When Zr4HfO10 (R-3m) is calculated with r2SCAN meta-GGA (remark: doubtful: it includes the strain energy of another functional's geometry), the formation energy is -3.7 eV per atom.
We ran DFT-LDA on InAl2B2N5 (R3m) (remark: doubtful: it includes the strain energy of another functional's geometry) and found that its formation energy is -0.9 eV per atom.
We ran MACE-MPA-0 (machine-learned potential) on Mg4CdO5 (I4/m) and found that its formation energy is -2.4 eV per atom.
We ran DFT-LDA on Ge7Se6Te (C2/m) and found that its formation energy is -0.2 eV per atom.